Simulation summary

Formula  Symmetry  Case  Theory  Remark  Result
WN  Pm-3m, No. 221  nickel incorporated on the tungsten sublattice, chemical-potential range limited by precipitation of the pure elements or by vacancies forming spontaneously, without other compounds as competing phases  optB86b-vdW on r2SCAN geometries  not checked against measurements  solution energy (W-rich, Ni from bulk Ni) 2.48 eV; solution energy (N-rich, Ni from bulk Ni) 1.39 eV
beta-Si3N4  -  hafnium incorporated on the silicon sublattice, total magnetization (μB): 1 for q = -1, 0 for q = -2  DD-r2SCAN + one-dimensional multiphonon theory with HSE06 coupling  such values missed their lab check badly, and real capture can be far faster  direct multiphonon capture cross-section at 300 K (electron capture at charge -1) 1.1e-16 cm²